When discandium carbide [P6_3/mmc] is calculated with PBEsol, the density of states within about 0.2 eV of the Fermi energy is 0.905 states/eV per atom, the isotropically averaged Drude plasma energy is 2.325 eV, the ab-plane unscreened plasma frequency is 2.779 eV, the ω_p ∥ c is 0.875 eV, the direction-averaged resistivity scaling figure of merit (ρ_0λ) is 17.64 10⁻¹⁶ Ω m² and the ρλ perpendicular to the c-axis is 12.30 10⁻¹⁶ Ω m².
When InAg2 [C2/m] (same cell size and shape as Mg2In) is calculated with optPBE-vdW, the density of states within about 0.2 eV of the Fermi energy is 0.369 states/eV per atom.
When AgIr2Sn2 [P-3m1] is calculated with r2SCAN+SOC, the density of states within about 0.2 eV of the Fermi energy is 0.494 states/eV per atom.
We ran HSE06 on Ga4Pb [I4/m] (on the lattice of Al4Pb) and found that its density of states within about 0.2 eV of the Fermi energy is 0.345 states/eV per atom.
We ran HISS+SOC on Al4Ta [I4/m] and found that its density of states within about 0.2 eV of the Fermi energy is 0.400 states/eV per atom.
We ran HSE06 on Zr3N2 [R-3m] and found that its density of states within about 0.2 eV of the Fermi energy is 0.295 states/eV per atom.
We ran PBEsol on Cu2Hf [P6/mmm] ((0001)-plane biaxial strain: +2.25%, cell clamped out of plane) and found that its density of states within about 0.2 eV of the Fermi energy is 0.529 states/eV per atom, its mean Fermi velocity ⟨v_F⟩ is 4.350 10⁵ m/s and its mean in-plane stress σ_∥ (positive = tensile) is 7.364 GPa.
We ran r2SCAN+rVV10 on HgRhNiIn [F-43m] and found that its density of states within about 0.2 eV of the Fermi energy is 0.604 states/eV per atom and its mean Fermi velocity ⟨v_F⟩ is 4.719 10⁵ m/s.
When copper germanium telluride [Imm2] (-0.75% [001] uniaxial strain) is calculated with HSE06, the density of states within about 0.2 eV of the Fermi energy is 0.065 states/eV per atom.
We ran SOGGA on Ba2Ag [P-3m1] and found that its density of states within about 0.2 eV of the Fermi energy is 0.989 states/eV per atom and its mean Fermi velocity ⟨v_F⟩ is 3.722 10⁵ m/s.
When Ga2Hf5C3 [R-3m] (12 GPa) is calculated with optB88-vdW, the density of states within about 0.2 eV of the Fermi energy is 0.242 states/eV per atom.
When AlPt3Zr2 [R-3m] is calculated with PBEsol, the density of states within about 0.2 eV of the Fermi energy is 1.082 states/eV per atom, the Voigt–Reuss–Hill shear modulus is 81.97 GPa, the Hill-averaged Young's modulus is 217.0 GPa, the single-crystal elastic constant C11 is 391.0 GPa, the single-crystal elastic constant C12 is 127.1 GPa and the single-crystal elastic constant C13 is 114.1 GPa.